First-principles data

Within SevenNet-l3i5 (machine-learned potential), BaCdAg2Zn (#22) is found to have a Voigt–Reuss–Hill shear modulus of 6.78 GPa, a Young's modulus E in the Hill approximation of 19.27 GPa, a VRH Poisson's ratio of 0.421, a longitudinal sound velocity v_l (polycrystalline) of 2.712 km s⁻¹, a S-wave velocity of the polycrystalline material of 1.002 km s⁻¹ and a Debye temperature derived from elastic moduli of 114.2 K.
BaHfAs2O8 (#12) was studied in SevenNet-0 (machine-learned potential), where its Voigt–Reuss–Hill shear modulus equals 29.56 GPa, its Young's modulus E in the Hill approximation equals 73.90 GPa, its VRH Poisson's ratio equals 0.250, its longitudinal sound velocity v_l (polycrystalline) equals 4.239 km s⁻¹, its S-wave velocity of the polycrystalline material equals 2.447 km s⁻¹ and its Debye temperature derived from elastic moduli equals 316.8 K.
PbAg2Se2 (#164) was studied in GGA-PBEsol, where its Voigt–Reuss–Hill shear modulus equals 18.23 GPa, its Young's modulus E in the Hill approximation equals 49.82 GPa, its C11 equals 87.03 GPa, its C12 equals 50.33 GPa, its C13 equals 49.45 GPa and its C33 equals 86.80 GPa.
Within PET-OMat-S (machine-learned potential), Al5PAs3Sb (#160) is found to have a Voigt–Reuss–Hill shear modulus of 37.19 GPa, a Young's modulus E in the Hill approximation of 93.57 GPa, a C11 of 117.5 GPa, a C12 of 38.19 GPa, a C13 of 33.66 GPa and a C33 of 134.1 GPa.
La3YPSbBi2 (#6) was studied in PET-MAD-S 1.6 (machine-learned potential), where its Voigt–Reuss–Hill shear modulus equals 29.45 GPa, its Young's modulus E in the Hill approximation equals 73.84 GPa, its largest normal-mode wavenumber at the simulation cell's Brillouin-zone center equals 200.5 1/cm, its enthalpy of mixing ΔH_mix from the P2/m end members La4PSbBi2 and Y4PSbBi2 equals 2.437 meV/atom, its VRH Poisson's ratio equals 0.254 and its longitudinal sound velocity v_l (polycrystalline) equals 3.610 km s⁻¹.
Ni2GeS4 (#121) was studied in MACE-MPA-0 (machine-learned potential), where its Voigt–Reuss–Hill shear modulus equals 16.84 GPa, its Young's modulus E in the Hill approximation equals 44.47 GPa, its C11 equals 51.03 GPa, its C12 equals 29.21 GPa, its C13 equals 38.72 GPa and its C33 equals 67.24 GPa.
Within GGA-PBEsol, Nb2VMn3Al6 (Imm2) is found to have a Voigt–Reuss–Hill shear modulus of 61.06 GPa, a Young's modulus E in the Hill approximation of 164.1 GPa, a largest normal-mode wavenumber at the simulation cell's Brillouin-zone center of 419.9 1/cm, an enthalpy of mixing ΔH_mix from the F-43m end members VMnAl2 and NbMnAl2 of 1.336 meV/atom, a VRH Poisson's ratio of 0.344 and a longitudinal sound velocity v_l (polycrystalline) of 6.661 km s⁻¹.
Within PET-OMAD-S (machine-learned potential), Ga2AsBi (I-42d) is found to have a Voigt–Reuss–Hill shear modulus of 27.14 GPa, a Young's modulus E in the Hill approximation of 68.84 GPa, a C11 of 74.52 GPa, a C12 of 37.20 GPa, a C13 of 37.66 GPa and a C33 of 71.66 GPa.